compound	space group	case	functional	remark	result
As1 Sb3 Se3	#160	[1-100] axis strained by +2.4%, remaining dimensions unchanged	r2SCAN+rVV10	-	E_strained − E_unstrained 1.204 meV atom⁻¹; σ (uniaxial, tension positive) 0.520 GPa
Al1 Mn8 Nb3	#156	(0001) biaxial strain, ε = -3%	DFT-PBE	doubtful	E_strained − E_unstrained 27.76 meV atom⁻¹
F4 K1 Y1	#166	-2.4% strain applied along the [11-20] axis	PET-MAD-S 1.6 (machine-learned potential)	-	E_strained − E_unstrained 2.424 meV atom⁻¹; σ (uniaxial, tension positive) -2.050 GPa
Pt2 Ru3	#139	(001) biaxial strain, ε = +1.6%	SevenNet-l3i5 (machine-learned potential)	-	E_strained − E_unstrained 5.872 meV atom⁻¹; half-trace of the in-plane stress tensor (compression negative) 3.805 GPa